the reaction Mo(N(CH3)2)* → Mo* + N(CH3)2* on Mo(110) precovered with 10.7 O per nm², 1.12 nm² cell by harmonic transition-state theory on r2SCAN+rVV10//rev-vdW-DF2 (remark: the same calculation in rev-vdW-DF2 missed its lab check on clean surfaces' barriers; the layer has a lower arrangement that the search missed; the barrier may be too high, as the path starts above the reactants' lowest state; the layer rearranges into a higher form than its reference, and a lower one may exist) → log10 of the reverse rate coefficient in s⁻¹ per surface site at 300 °C, for unit coverages of the reacting species 2.7
diamond cubic Si (Fd-3m), Tc on Si's site, charge 0, spin 1/2, about D2d symmetry, nucleus: Si with 4 Si at 2.36 Å, 5.93 Å from the atom with the most spin, mean of 4 alike by HSE (remark: the isotropic part lacks core polarization) → ²⁹Si A-tensor principal component of least magnitude -0.68 MHz, median-magnitude eigenvalue of A(²⁹Si) -0.83 MHz, largest-magnitude principal value of the ²⁹Si hyperfine tensor -1.72 MHz
oxygen vacancy with incorporated chlorine near the interface between amorphous Al2O3 and the amorphous InGaZnO4 beneath it, 5.1 Å into the a-Al2O3 from interface 1 by HSE (remark: one site in one model; shallow levels aren't counted) → stable charge state q for any EF in the a-InGaZnO4 gap 1 e
near-interface Ga dangling bond with three N back-bonds at SiO2/GaN(1-100), 0.7 Å into the GaN from interface 2, total charge 0, reaction: Ga• + H2 → Ga-H + H by HSE (remark: one path at one site in one model; a doubtful saddle; no saddle lies above both ends; not checked against measurements) → activation energy of the forward reaction 1.20 eV, reverse barrier 0.00 eV
gas-phase reaction SiH3(dmae) → SiH3 + dmae, dmae: 2-dimethylaminoethoxo by r2SCAN-D4//PBE0-D3(BJ) (remark: not checked against measurements) → bond dissociation enthalpy at 298 K 406.3 kJ/mol
nitrogen substituting for oxygen in amorphous InGaZnO4 with a low density of 4.75 g/cm³, O site originally coordinated by Ga (1.82 Å) and two In (2.07 and 2.17 Å) by HSE (remark: a learned potential made the glass; not checked against measurements, and a related check on crystals missed; the RPA puts such levels lower in energy; one site in one model) → Ec − ε(+/-) 1.04 eV
reaction RuCp2(g) + 20 O3(g) → Ru(s) + 10 CO2(g) + 5 H2(g) + 20 O2(g) by r2SCAN+rVV10//rev-vdW-DF2 (remark: this method missed its lab check, putting depositions too far uphill) → reaction energy from total electronic energies -75.89 eV, Gibbs free energy of reaction at 200 °C and 1 bar partial pressure of each gas -85.56 eV, Gibbs free energy of reaction at 300 °C and 1 bar partial pressure of each gas -87.49 eV, Gibbs free energy of reaction at 400 °C and 1 bar partial pressure of each gas -89.38 eV
the aqueous cleavage of the Si-O bond of Si(OH)3-OGa(OH)2(H2O) (a cluster model of a silicate of Ga) by water (helped by H3PO4), 3 further explicit waters, etchant at 1 mol/L, associative path by PBE0-D3(BJ)/SMD//B3LYP-D4 (remark: this method missed its lab check; includes the metal's uptake of water; the metal may hold too few waters; forms with a further bridge, which can be much lower, were left out) → fourth transition-state free energy with respect to infinitely separated reactants (silicon–oxygen bond cleavage, 25 °C) 48.6 kJ/mol, relative free energy of the product complex (PC) at 25 °C, with the sum of the isolated reactants set to zero -15.3 kJ/mol
fluorinated wurtzite ZnO(10-10) with 11.9 F/nm², ligand transfer F* + SOCl2 → Cl* + SOFCl, which hands Cl to a top Zn atom (originally bonded to 4 F and 1 O), A = 1.34 nm² per surface cell by rev-vdW-DF2//r2SCAN+rVV10 (remark: not checked against measurements; the product has a lower form; the surface is metastable, as it has a lower form) → ΔEr from isolated reactants to desorbed products 0.49 eV, energy of the desorbed gaseous product relative to its adsorbed state 0.49 eV
rock-salt zirconium carbide, crystal structure from r2SCAN by GGA-PBEsol → Sharvin conductance per unit area through the (001) plane 0.231 ×10¹⁵ S/m², Sharvin conductance per unit area through the (110) plane 0.242 ×10¹⁵ S/m², Sharvin conductance per unit area through the (111) plane 0.250 ×10¹⁵ S/m²
gaseous AlH2(SH), name: dihydrido(sulfanyl)aluminium by ωB97M-V//ωB97X-D3(BJ) → energy of the relaxed cation relative to the cation at the neutral geometry -0.52 eV
W (110), bare, reaction [CH2O]* + HfI4 → I* + [CH2O]HfI3* at a full inhibitor layer of trimethoxy(propyl)silane (bound by Si(nPr)(OMe)3 → SiC5H13O2* + CH2O* + ½ H2; 2.0 per nm²), 10 Pa gas pressure, 1.48 nm² cell by transition-state theory on rev-vdW-DF2//r2SCAN+rVV10 (remark: not checked against measurements; from a constrained structure, not a true saddle; the product can fall back, so it assumes a further step that takes 1 s; the true top may be higher; with estimated vibrations) → base-10 logarithm of the per-site net rate in s⁻¹ at 150 °C, assuming no competing reactions -6.2, base-10 logarithm of the per-site net rate in s⁻¹ at 250 °C, assuming no competing reactions -5.5, base-10 logarithm of the per-site net rate in s⁻¹ at 350 °C, assuming no competing reactions -6.4
CH3C(N)NC(CH2)CH2 adsorbed on δ-Ni2Si(100) (b < a < c setting) with Ni termination by r2SCAN+rVV10//rev-vdW-DF2 (remark: the same calculation in rev-vdW-DF2 missed its lab check) → formation energy relative to CH4(g), NH3(g) and H2(g) 5.70 eV
amorphous Al2O3 surface at a coverage of 7.2 OH per nm², Cl atom (bonded to Sn; Cl-Sn 2.39 Å; one of 2 alike) of intact adsorbed SnCl4, adsorbed at a surface density of 0.90 × 10¹⁴ per cm² by r2SCAN on r2SCAN+rVV10 geometries (remark: one small patch, and a learned potential made the glass; the surface is metastable, as it has a lower form) → Bader atomic charge q(Cl) in the electronic ground state -0.60 e, Bader charge on core-ionised Cl, counting the hole's positive charge 0.06 e, adsorbate's uptake of Bader electrons in response to core ionisation (overstates the charge transfer) 0.17
Al in place of one Sc atom 2.6 Å below the Sc-terminated ScSi(010) surface, axes c < a < b by BEEF-vdW on rescaled rev-vdW-DF2 geometries (remark: the same calculation in rev-vdW-DF2 missed its lab check on pure metals; reference state: run without spin, though it may be magnetic) → energy change on moving the impurity to this site from an equivalent site 4.8 Å below the surface 0.04 eV
wurtzite AlN doped with 33.3% In on the cation sites, film orientation (0001), +1% biaxial strain, Al32In16N48 simulation cell, one quasi-random structure by r2SCAN+rVV10 → ECN(Al) 4.0, mean bond length around Al 1.918 Å, ECN(In) 4.0, mean bond length around In 2.137 Å, ECN(N) 3.7, mean bond length around N 1.960 Å